DFT results

At the HSE06 hybrid DFT level, orthorhombic MgGa2Ge2O8 in Cmce shows a computed smallest direct gap of 4.15 eV and a D_calc of 5.35 g/cm3.